{"formula": "Zn2SnO4 (P4122) with Sb on 12.5% of the Zn sites (3.1×10²¹ cm⁻³)", "case": "periodic array of neutral dopants, site beside 4 O, at the undoped r2SCAN lattice, site symmetry 2, no spin-orbit coupling", "xc": "DFT (r2SCAN)", "remark": "not checked against measurements; its carriers are neither clearly free nor bound; the conduction band edge is ill-defined", "energy of the lowest split conduction-band-edge level in the doped crystal relative to the undoped edge [eV]": -1.920, "spectral weight of the lowest CBM-derived level [%]": 35, "ΔEC on doping, 2nd-lowest sublevel of the split edge [eV]": 0.740, "unfolding weight of the second CBM sublevel in order of increasing energy [%]": 50}
{"formula": "3C-SiC (F-43m) with Pb on 3.12% of the C sites (1.5×10²¹ cm⁻³)", "case": "periodic array of neutral dopants, at the undoped r2SCAN lattice, no spin-orbit coupling", "xc": "LAK on r²SCAN geometries", "remark": "not checked against measurements; the conduction band edge is ill-defined", "energy of the lowest split conduction-band-edge level in the doped crystal relative to the undoped edge [eV]": -0.539, "spectral weight of the lowest CBM-derived level [%]": 30, "ΔEC on doping, 2nd-lowest sublevel of the split edge [eV]": 0.151, "unfolding weight of the second CBM sublevel in order of increasing energy [%]": 64}
{"formula": "bulk AlSb (F-43m) in which Ge substitutes for 6.25% of the Al (N_Ge = 1.1×10²¹ cm⁻³)", "case": "without spin-orbit coupling, r2SCAN+rVV10 cell size and shape kept as before doping, periodically spaced neutral dopants", "xc": "LAK on r²SCAN geometries", "remark": "not checked against measurements; the conduction band edge is ill-defined", "change in energy on doping of the lowest minority-spin level arising from the splitting of the conduction band edge [eV]": -0.288, "share of the minority-spin CBM spectral weight carried by the lowest split level [%]": 32, "shift due to doping of the second-lowest minority-spin level arising from the splitting of the conduction band minimum (CBM) [eV]": 0.079, "spectral weight of the next-to-lowest minority-spin level formed by the splitting of the bottom of the conduction band [%]": 66}
{"formula": "Sn-doped MgZnO2 (Pmc2₁), 6.25% Sn_Zn, 1.3×10²¹ cm⁻³", "case": "periodically doped ordered alloy, neutral impurities, r2SCAN cell parameters from before doping, excluding SOC", "xc": "TASK on r²SCAN geometries", "remark": "not checked against measurements; the conduction band edge is ill-defined", "energy of the lowest split conduction-band-edge level in the doped crystal relative to the undoped edge [eV]": -2.155, "spectral weight of the lowest CBM-derived level [%]": 24, "ΔEC on doping, 2nd-lowest sublevel of the split edge [eV]": 0.455, "unfolding weight of the second CBM sublevel in order of increasing energy [%]": 73}
{"formula": "hexagonal 2H-MoS2 (P63/mmc) with S sites 1.56% occupied by Br (5.8×10²⁰ dopants/cm³)", "case": "layered bulk, q = 0 dopants in a periodic supercell, cell fixed at the host r2SCAN+rVV10 lattice, dopant site m, spin-orbit coupling not included", "xc": "TASK on r²SCAN+rVV10 geometries", "remark": "not checked against measurements; another form is close in energy, and other methods may prefer it", "ΔE on doping (lowest sublevel of the split CB edge, majority spin) [eV]": -0.452, "spectral weight carried by the lowest component of the split majority-spin conduction band edge [%]": 9, "doping-induced shift of the second-lowest majority-spin CBM sublevel [eV]": -0.122, "percentage spectral weight of the second-lowest split CBM level, majority-spin channel [%]": 12, "majority-spin ΔECB of the third-lowest split conduction band edge level on doping [eV]": -0.052, "share of spectral weight in the third-lowest sublevel of the split CBM, majority spin [%]": 38}
{"formula": "As_S-doped HfS2 (P-3m1) at 1.04% site fraction, 3.1×10²⁰ As/cm³", "case": "layered bulk crystal, periodic neutral dopants, pristine r2SCAN+rVV10 cell, no SOC", "xc": "r²SCAN on r²SCAN+rVV10 geometries", "remark": "not checked against measurements", "change in energy on doping of the lowest minority-spin level arising from the splitting of the conduction band edge [eV]": -0.005, "share of the minority-spin CBM spectral weight carried by the lowest split level [%]": 91, "shift due to doping of the second-lowest minority-spin level arising from the splitting of the conduction band minimum (CBM) [eV]": 0.191, "spectral weight of the next-to-lowest minority-spin level formed by the splitting of the bottom of the conduction band [%]": 7}
{"formula": "Se-doped 4H-SiC (P6₃mc, 1.56% of Si sites substituted, 7.6×10²⁰ cm⁻³)", "case": "neutral dopants periodically arranged on quasi-cubic sites (4 C neighbors, symmetry 3m), undoped lattice constants from r2SCAN, SOC omitted", "xc": "TASK on r²SCAN geometries", "remark": "not checked against measurements; another form is close in energy, and other methods may prefer it", "energy of the lowest split conduction-band-edge level in the doped crystal relative to the undoped edge [eV]": -0.133, "spectral weight of the lowest CBM-derived level [%]": 79, "ΔEC on doping, 2nd-lowest sublevel of the split edge [eV]": 0.150, "unfolding weight of the second CBM sublevel in order of increasing energy [%]": 11}
{"formula": "Zn2SnO4 (P4122):W_Zn 12.5%, 3.1×10²¹ cm⁻³", "case": "neutral dopant in a periodic supercell, site coordinated by 6 O, undoped r2SCAN lattice parameters, site symmetry 2, without SOC", "xc": "LAK on r²SCAN geometries", "remark": "not checked against measurements", "ΔE on doping (lowest sublevel of the split CB edge, majority spin) [eV]": -0.284, "spectral weight carried by the lowest component of the split majority-spin conduction band edge [%]": 32, "doping-induced shift of the second-lowest majority-spin CBM sublevel [eV]": -0.069, "percentage spectral weight of the second-lowest split CBM level, majority-spin channel [%]": 66}
{"formula": "cerium-doped α-Ga2O3 (R-3c), 6.25% Ga-site substitution, 2.6×10²¹ cm⁻³", "case": "periodically repeated neutral dopants, lattice constants fixed at the undoped r2SCAN values, no SOC", "xc": "LAK on r²SCAN geometries", "remark": "not checked against measurements; dopant states pin the Fermi level, so the carrier count is an estimate", "ΔE on doping (lowest sublevel of the split CB edge, majority spin) [eV]": 0.243, "spectral weight carried by the lowest component of the split majority-spin conduction band edge [%]": 77, "doping-induced shift of the second-lowest majority-spin CBM sublevel [eV]": 0.457, "percentage spectral weight of the second-lowest split CBM level, majority-spin channel [%]": 9}
{"formula": "Ge:Mg (Fd-3m, 3.12 at.% substitutional, N_Mg = 1.4×10²¹ cm⁻³)", "case": "non-SOC calculation, ordered array of neutral impurities, host at its undoped r2SCAN lattice constants, conduction band edge defined at L", "xc": "HSE06 on r²SCAN geometries", "remark": "not checked against measurements", "energy of the lowest split conduction-band-edge level in the doped crystal relative to the undoped edge [eV]": 0.060, "spectral weight of the lowest CBM-derived level [%]": 71, "ΔEC on doping, 2nd-lowest sublevel of the split edge [eV]": 0.510, "unfolding weight of the second CBM sublevel in order of increasing energy [%]": 13}
{"formula": "MgZnO2 (Pmc21) with Zr on 12.5% of the Mg sites (2.6×10²¹ cm⁻³)", "case": "ordered alloy, periodic array of neutral dopants, at the undoped r2SCAN lattice, site symmetry m, no spin-orbit coupling", "xc": "HSE06 on r²SCAN geometries", "remark": "not checked against measurements; the host is distorted throughout the cell; another form is close in energy, and other methods may prefer it; the conduction band edge is ill-defined", "energy of the lowest split conduction-band-edge level in the doped crystal relative to the undoped edge [eV]": -1.053, "spectral weight of the lowest CBM-derived level [%]": 69, "ΔEC on doping, 2nd-lowest sublevel of the split edge [eV]": 1.339, "unfolding weight of the second CBM sublevel in order of increasing energy [%]": 25}
{"formula": "2H-MoTe2 (P63/mmc) with N on 2.08% of the Te sites (5.4×10²⁰ cm⁻³)", "case": "bulk layered crystal, periodic array of neutral dopants, at the undoped r2SCAN+rVV10 lattice, no spin-orbit coupling", "xc": "TASK on r²SCAN+rVV10 geometries", "remark": "not checked against measurements; its carriers are neither clearly free nor bound", "change in energy on doping of the lowest minority-spin level arising from the splitting of the conduction band edge [eV]": -0.029, "share of the minority-spin CBM spectral weight carried by the lowest split level [%]": 16, "shift due to doping of the second-lowest minority-spin level arising from the splitting of the conduction band minimum (CBM) [eV]": 0.087, "spectral weight of the next-to-lowest minority-spin level formed by the splitting of the bottom of the conduction band [%]": 64}
{"formula": "Zn2SnO4 (P4122):Ge_Zn 12.5%, 3.1×10²¹ cm⁻³", "case": "neutral dopant in a periodic supercell, site coordinated by 4 O, undoped r2SCAN lattice parameters, site symmetry 2, without SOC", "xc": "DFT (r2SCAN)", "remark": "not checked against measurements; another form is close in energy, and other methods may prefer it; the conduction band edge is ill-defined", "energy of the lowest split conduction-band-edge level in the doped crystal relative to the undoped edge [eV]": -1.226, "spectral weight of the lowest CBM-derived level [%]": 59, "ΔEC on doping, 2nd-lowest sublevel of the split edge [eV]": 1.072, "unfolding weight of the second CBM sublevel in order of increasing energy [%]": 37}
{"formula": "sulfur-doped AlP (F-43m) with a dopant concentration of 7.6×10²⁰ atoms/cm³ (3.12% of the phosphorus replaced)", "case": "periodically repeated neutral dopants, lattice constants fixed at the undoped r2SCAN values, no SOC", "xc": "HSE06 on r²SCAN geometries", "remark": "not checked against measurements", "energy of the lowest split conduction-band-edge level in the doped crystal relative to the undoped edge [eV]": -0.162, "spectral weight of the lowest CBM-derived level [%]": 32, "ΔEC on doping, 2nd-lowest sublevel of the split edge [eV]": -0.017, "unfolding weight of the second CBM sublevel in order of increasing energy [%]": 67}
{"formula": "InGaZnO4:Pb (R3m, 25% substitution on the In site, [Pb] = 3.1×10²¹ cm⁻³)", "case": "gallium and zinc occupying different crystal layers, neutral dopant superlattice, r2SCAN cell parameters of the undoped host, SOC excluded", "xc": "DFT (r2SCAN)", "remark": "not checked against measurements; its carriers are neither clearly free nor bound; the conduction band edge is ill-defined", "energy of the lowest split conduction-band-edge level in the doped crystal relative to the undoped edge [eV]": -0.936, "spectral weight of the lowest CBM-derived level [%]": 69, "ΔEC on doping, 2nd-lowest sublevel of the split edge [eV]": 1.229, "unfolding weight of the second CBM sublevel in order of increasing energy [%]": 29}